DFT results

hafnium titanium tin sulfide (HfTiSnS6) (R3, #146), 2D form, thickness 1 layer
functional: rVV10
effective mass of electrons: 0.57 m_0